formula  symmetry  case  functional  remark  γ_surf [J/m^2]
(310) MgAlSiAs₃ surface  C222₁  -  r²SCAN  -  0.75
(11-20) wurtzite cadmium selenide surface  -  -  r2SCAN+rVV10  -  0.44
(110) Al₄SbAs₃ surface  P-43m  -  r2SCAN+rVV10  -  0.88
PbNb₂O₆ (lead metaniobate)  P-31c  (0001) slab  r²SCAN  may be polar  1.11
Te2Se4  P-1  (02-1) surface  r2SCAN+rVV10  -  0.23
CaTe2  Pnnm  (101) surface  r²SCAN  -  0.27
Ag2AuPSe4  Pmn21  (010) surface  r²SCAN  -  0.14
AlSb(BO3)2  R-3  (10-14) surface  r2SCAN+rVV10  -  0.53
YNi4B  P6/mmm  (10-10) surface, no spin  PBEsol  -  2.27
(010) VMn₂Co₃Ge₂Si surface  Amm2  -  r²SCAN  -  1.66
(10-17) CaY₄ReIr₂AlH₂₄ surface  R3m  -  r²SCAN  may be polar  0.77
CuBe3AlTe5  P1  (011) surface  r2SCAN+rVV10  -  0.62